## LaZnGe₂ (Cmcm)
MS-B86bl results
density of states within about 0.2 eV of the Fermi level: 0.341 states/eV per atom

## ordered Rb₀.₅Li₀.₅Cl (Cmcm), S incorporated on the Cl sublattice (SCl) (4-fold site), 1 in 24
HSE06 results
computed widest gap near the Fermi level: 3.221 eV
computed gap between filled and empty levels: 2.077 eV
net spin moment of the cell: 1 μB
largest spin moment on one atom: 0.668 μB

## tetragonal AgGaS₂, Zr incorporated on the Ga sublattice (ZrGa), 25% Zr
r2SCAN results
lattice constant a: 5.734 Å
lattice constant c: 10.90 Å
mean distance from the doped site to its 4 nearest neighbours: 2.465 Å
change in volume per atom: 4.053 %

## AgGaO₂ (I-42d)
LDA results
density of states within about 0.4 eV of the Fermi level: 0.397 states/eV per atom